First-principles data

Q: What does PBEsol give for MgCd2TeSe2 in C2/m?
A: The average volume per atom is 23.3 Å³ per atom.